DFT results

LAK + Landauer transport predicts that Ti at the Σ = 9 (221)[1-10] symmetric tilt grain boundary in fcc Rh (substituted for Rh, areal solute concentration 2.31 atoms/nm²) (remark: the same calculation in r2SCAN missed its lab check on pure metals' clean boundaries; may not be converged) has a segregation-induced change in GB specific resistance of 0.119 fΩ m², an area-specific resistance of 0.515 fΩ m², a mean probability of electron backscattering at the interface of 54.0 % and a specific Landauer conductance (per unit area) of 1.047 ×10¹⁵ S/m².

r²SCAN+rVV10 gives a 2-atom Au cluster on Al(111) (lowest heaped or upright form) a minimum Au–Au distance within the cluster of 2.52 Å, a nearest-neighbor distance to a surface Al atom of 2.48 Å, a m_s of the cluster (Hirshfeld, net) of 0.0 Bohr magnetons and an adhesion energy of the cluster to the support, without cluster relaxation energy (positive = attractive) of 3.50 eV.

PBE0-D3(BJ) gives the gas-phase reaction Si(NEt2)(OMe)3 → Si(NHEt)(OMe)3 + C2H4 a size of the imaginary frequency along the reaction coordinate at the transition state of 761 cm⁻¹, a breaking C-H bond length in the transition state of 1.773 Å, a breaking N-C bond length in the transition state of 1.584 Å and a transition-state N-H bond length (bond being formed) of 1.120 Å.

HSE06 gives a trivalent silicon defect bonded to three Si atoms near the interface of ZrO2/SiO2 on Si(001) (distance from interface 4 0.7 Å, within Si, underside (001) face adjoining SiO2) (remark: one site in one model; this method failed its lab check) a vertical CTL (0 → -1) referenced to the Si VBM of 1.10 eV, a Franck-Condon relaxation energy in charge state -1 after the vertical transition from 0 of 0.31 eV, a vertical CTL (-1 → 0) referenced to the Si VBM of 0.38 eV, a Franck-Condon relaxation energy in charge state 0 after the vertical transition from -1 of 0.42 eV and an offset ΔQ of the potential energy minima in the configuration coordinate diagram, 0/-1 of 2.8 amu^½ Å.